First-principles data

1. monoclinic HfO2 (P21/c, monoclinic), niobium–scandium defect pair (Nb_Hf–Sc_Hf), charge +1, spin 1/2, about C1 symmetry, nucleus: O with 2 Hf at 2.15 to 2.23 Å and 1 Sc at 2.19 Å, with the most spin: HSE06 net p spin on the atom (in its PAW sphere) 0.653 electrons
2. oxygen vacancy with incorporated hydrogen near the interface between amorphous HfO2 and the amorphous Al2O3 beneath it, 1.9 Å into the amorphous Al2O3 from interface 1: HSE06 (remark: one site in one model; a lower structure may be missing; the passivant doesn't stay bonded at the defect; not checked against measurements) binding energy (positive if bound) relative to a free H atom (charge +2 before and after) 0.81 eV, binding energy (positive if bound) relative to a free H atom (Fermi level at the VBM of amorphous HfO2) 5.48 eV, binding energy (positive if bound) relative to a free H atom (Fermi level at mid-gap of amorphous HfO2) 2.70 eV
3. vitreous La2Si2O7, reaction Si-O + H2 → Si-H + H-O of one molecule with one Si-O bond, at one 1.59 Å bond picked for a low transition state, with the attacked Si bonded to 4 O, and the leaving O to 1 Si and 2 La at angles of 94° and 114° to the bond: PBE0-D3(BJ) on r2SCAN+rVV10 geometries (remark: barely checked against measurements; a learned potential made the glass; other bonds change too; probably about 0.2 eV too low, to judge by coupled cluster on molecules; the search is unsure in glasses with a metal; the attacked bond doesn't fully break) transition-state energy (relative to the free gas and the empty glass) 1.07 eV, activation barrier (from the molecule's lowest state beside the bond) 1.17 eV
4. Ga1 In1 O4 Zn1 (P2/m, monoclinic), fluorine–lithium defect pair (F_O–Li_Zn), with its cations ordered, on the O site with 3 In + 1 Zn neighbours at a mean 2.12 Å, net spin 1 μB at charge +1 and 0 μB at charge 0, in a metastable form at charge +1: HISS (remark: this method missed its lab check) transition level above valence band (+1/0) 0.72 eV, transition level below conduction band (+1/0) 3.32 eV
5. diamond (C), substitutional cadmium (Cd_C), charge +1, spin 3/2, about Td symmetry, nucleus: C with 4 C at 1.52 to 1.55 Å, 2.27 Å from the atom with the most spin, mean of 12 alike: DD-PBE0 on HSE06 geometries isotropic ¹³C hyperfine coupling a 9.89 MHz, axial ¹³C hyperfine coupling b (A∥ = a + 2b) 1.80 MHz, net spin on the atom (in its Voronoi cell) 0.039 electrons
6. α-quartz GeO2 (P3121, trigonal), nitrogen–yttrium defect pair (N_O–Y_Ge), charge +1, spin 1/2, about C1 symmetry, nucleus: Ge with 4 O at 1.70 to 1.84 Å, 2.73 Å from the atom with the most spin: HSE06 (remark: a lower, rearranged state exists; the isotropic part lacks core polarization) principal ⁷³Ge hyperfine value (smallest in size) 5.01 MHz, principal ⁷³Ge hyperfine value (middle in size) 5.54 MHz, principal ⁷³Ge hyperfine value (largest in size) 5.93 MHz
7. individual lead atom on otherwise adsorbate-free W2N(001) with a tetragonal β-Mo2N-type lattice: RPBE (remark: the same calculation in r2SCAN+rVV10 missed its lab check on barriers; the surface is metastable, as it has a lower form) hopping diffusion barrier in the easiest direction 0.922 eV
8. amorphous HfO2 on amorphous SiO2, Hf atom (bonded to 6 O at 2.03 to 2.22 Å; 4.9 Å from the defect's centre; 3.2 Å into the amorphous HfO2 from the interface) at interstitial O (charge 0; 0.7 Å into the amorphous SiO2 from the interface) in a stack: r2SCAN ΔSCF on HSE06 geometries (remark: atoms' shifts narrowly missed their lab check; one small model of the interface; includes a wider rearrangement of the stack; atoms move off their sites; the frozen core made Hf's shifts 21% too large in test molecules) core-level Hf 4f binding-energy shift (relative to the same atom without the defect) -0.04 eV
9. F-terminated m-HfO2(-111) (18.3 F nm⁻²), reaction HfH* + F* + H2(g) → HfH2* + HF(g) at a top Hf atom (originally bonded to 6 F; already out on the surface, 6.3 Å from its lattice site), in a rebuilt form of the surface, 1.31 nm² cell: RPBE//r2SCAN+rVV10 (remark: not checked against measurements; includes a rearrangement of the surface; the surface has many rebuilt forms, and lower ones may exist; the surface is metastable, as it has a lower form) reaction energy of the ligand's uptake 2.36 eV
10. dissociation of adsorbed O2 into 2 O adatoms on Ru(0001) with CH3 preadsorbed at 5.9 nm⁻², 1.02 nm² cell: optB88-vdW//rev-vdW-DF2 (remark: the same calculation in rev-vdW-DF2 missed its lab check on clean surfaces' barriers; any barrier to entering the layer is left out) energy of the transition state relative to the gas-phase reactant -2.48 eV
11. hydroxylated α-cristobalite SiO2(101) (single silanols, 4.9 OH/nm²), surface O atom (bonded to Si, and to Al of the adsorbate; 0.4 Å below the adsorbate-free surface's top heavy atom) beside the adsorbed product of the step O-AlH2(NMe3)* + O3 → O-AlH(NMe3)(OOOH)* (earlier: AlH3(NMe3) binds at O-H and loses H as H2), coverage 0.61 per nm²: PBEsol ΔSCF on r2SCAN+rVV10 geometries (remark: its lab check passed, but had no case like this; the product may have lower forms) core-level O 1s binding energy (from the vacuum level of the adsorbate-free surface, calibrated to one measured line) 537.14 eV, core-level O 1s binding-energy shift (relative to the substrate's own line) -0.81 eV
12. corundum (Al2O3), calcium–silicon defect pair (Ca_Al–Si_Al), in its lowest form at each charge: HSE06 (remark: the supercell may bias an open shell's anisotropy; not checked against measurements) lowest principal value of the elastic dipole (positive if it expands the crystal) (charge +1, Fermi level at the valence band top) 10.8 eV, middle principal value of the elastic dipole (positive if it expands the crystal) (charge +1, Fermi level at the valence band top) 14.9 eV, highest principal value of the elastic dipole (positive if it expands the crystal) (charge +1, Fermi level at the valence band top) 19.0 eV